Formula & Space group & System & Theory & Remark & Effective mass of electrons [m_0] & experiment \\
\hline
WSeTe & P-6m2, #187 & +1.5% biaxial strain in the (0001) plane & PBE+D3(BJ) & - & 0.44 & - \\
Na2SbNbO6 & P4/mmm & - & DFT-PBE & - & 0.24 & - \\
barium calcium tungstate & I4/m, #87 & -4.5% biaxial strain in the (110) plane & vdW-DF & doubtful & 0.90 & - \\
trigonal Se & P3221 & -2.25% uniaxial strain along [11-20], other dimensions held & r2SCAN+D3(BJ) & - & 0.20 & - \\
Al4Se3S & P3m1, #156 & on the lattice of Ga4Se3S & r2SCAN+D3(BJ) & - & 0.46 & - \\
In3ScO6 & R3, #146 & - & DFT-PBE & - & 0.25 & - \\
GaSc5N6 & P-6m2 & - & DFT-PBEsol & - & 0.50 & - \\
GaAl3B2As6 & Cm & - & revPBE & - & 0.22 & - \\
Li4AgF5 & I4/mmm, #139 & - & DFT-PBE & - & 0.85 & - \\
HfZrTi2O8 & C2/m, #12 & -1% biaxial strain in the (100) plane & LAK & - & 0.97 & - \\
Sc5BN6 & P3m1, #156 & - & DFT-r2SCAN & - & 0.35 & - \\
MgLa2O4 & I4/mmm, #139 & - & LAK & - & 0.56 & - \\
Cs2KInI6 & Fm-3m, #225 & - & DFT-r2SCAN & - & 0.37 & - \\
α-tungsten trioxide & P4/nmm, #129 & - & DFT-PBE & doubtful & 0.25 & WO3 (P21/c): electron mass = 0.9 m_e (298 K, approximate value) \\
GeSi2O6 & C2 & +0.8% uniaxial strain along [001] & DFT-PBEsol & - & 0.53 & - \\
alpha-germanium nitride & - & +4.5% biaxial strain in the (0001) plane & DFT-PBE & - & 0.21 & - \\
SrPbTi2O6 & I-42m, #121 & - & DFT-PBE & doubtful & 0.65 & - \\
Ga2O3 & Pna21 & on the lattice of Al2O3 & DFT-PBEsol & - & 0.29 & unstrained Ga2O3 (β, C2/m): electron mass = 0.28 m_e \\
Sn4S2TeSe & Pm & - & r2SCAN+rVV10 & - & 0.27 & - \\
AgBiCl4 & C2/m, #12 & - & PBE+D3(BJ) & - & 0.78 & - \\
Ba2SrZr3O9 & Pmm2, #25 & - & DFT-PBE & - & 0.52 & - \\
Cd2SeTe & P3m1, #156 & +3% biaxial strain in the (0001) plane & DFT-PBEsol & doubtful: the gap is so narrow that the bands may be inverted & 0.05 & - \\
Ca2PbZrO6 & Fm-3m & - & LAK & - & 0.39 & - \\
In2B3N5 & Fmm2, #42 & at 1 GPa & vdW-DF-cx & - & 0.47 & - \\